{"formula": "ZrTaAg", "sg": "P4/nmm, tetragonal", "xc": "r²SCAN-L", "computed bandgap energy [eV]": 0.00}
{"formula": "ordered PbS₀.₂₅Se₀.₇₅", "sg": "C2/m, monoclinic", "xc": "HSE", "average volume per atom [Å3/atom]": 28.7}
{"formula": "Cs₃Bi₃S₃Te₂Se", "sg": "Cm, monoclinic", "xc": "GGA-PBEsol", "me* [m_e]": 0.17}
{"formula": "Pt3Ni7", "sg": "C2/m", "xc": "PET-OMat-S (machine-learned potential)", "remark": "without LO-TO splitting", "maximum zone-center phonon frequency (no LO-TO splitting) [1/cm]": 252}
{"formula": "NaHClBr", "sg": "Cm, monoclinic", "xc": "PET-OMAD-S (machine-learned potential)", "average volume per atom [Å3/atom]": 25.7}
{"formula": "AgCu₂PS₄", "sg": "Pmn2₁, orthorhombic", "case": "cobalt-for-silver substitution, 1 in 4", "xc": "GGA-PBEsol", "computed occupied-unoccupied gap [eV]": 0.000}
{"formula": "SrIn2SnO6", "sg": "R3", "case": "Ca substituting for Sr, 1 in 4", "xc": "HSE", "remark": "doubtful: it includes the strain energy of another functional's geometry", "ΔE_sub [eV]": -0.35}
{"formula": "Y₂ZnIn(110) slab", "sg": "Fm3̄m, cubic", "case": "12.8 Å film", "xc": "HSE", "remark": "doubtful: it includes the strain energy of another functional's geometry", "surface energy σ [J m⁻²]": 1.10}
{"formula": "BeZnTe2", "case": "(010) film, about 8 Å thick ({11-20} on the underlying hexagonal axes), with S for the outermost Te", "xc": "HSE", "ionization potential (IP) [eV]": 6.13}
{"formula": "Y₅AgCu₂", "sg": "I4/mcm, tetragonal", "xc": "r²SCAN", "lattice parameter along the a axis [Å]": 7.840, "lattice parameter c [Å]": 12.96}
{"formula": "Nb₂Ir₂GaSb", "sg": "I4̄2d, tetragonal", "xc": "HSE", "E_f [eV per atom]": -0.77}
{"formula": "Cd₂HgTe₃(100) slab", "sg": "Pmn2₁, orthorhombic", "case": "9.2 Å film", "xc": "optB88-vdW", "remark": "doubtful: it includes the strain energy of another functional's geometry", "surface energy σ [J m⁻²]": 0.29}